compound	symmetry	case	theory	remark	result
Li2BrI	I-42d	(110) surface, 8.6 Å film	HSEsol	-	calculated smallest direct gap 5.543 eV
BaI2O6	C2/c	(110) facet, 12.3 Å slab	vdW-DF-cx	doubtful: it includes the strain energy of another functional's geometry	surface energy 0.46 J/m²
In3GaAsPSb2	Amm2	-	PET-MAD-S 1.6+D3(BJ) (machine-learned potential)	-	bulk modulus 53 GPa
MnCoCuAl	F-43m	-	r2SCAN	-	density of states within about 0.4 eV of the Fermi level 0.455 states/eV per atom; spin polarisation near the Fermi level -35.23 %; largest spin moment on one atom 3.520 μB
kesterite-type Cu2ZnSnS4	-	-	PBEsol0	-	calculated widest gap near the Fermi level 2.107 eV; calculated gap between filled and empty levels 2.107 eV
HfCr3	C2/m	-	mBEEF	-	density of states within about 0.4 eV of the Fermi level 0.800 states/eV per atom
CdHg4SSe4	I-4m2	-	PBEsol	-	lowest optical phonon at the zone centre (negative if imaginary) 19.41 cm⁻¹
Sc2PtPd	P4/mmm	neutral Pd vacancy, 32-atom cell, from the pure elements	MACE-MPA-0 (machine-learned potential)	-	formation energy 1.91 eV
Sc3AlN2	P63/mmc	neutral V_N, pure-element reservoirs, 48-atom supercell	r2SCAN	-	formation energy 4.96 eV
Mg2ZnTe3	Cc	(010) facet, 20.1 Å slab	r2SCAN	-	surface energy 0.34 J/m²
Rb2PtAs2	Cmcm	(100) facet, 13.2 Å slab	HSE06	-	ionization potential 2.61 eV
Cu2ZrS3	C2/m	-	PET-OMAD-S (machine-learned potential)	-	bulk modulus 55 GPa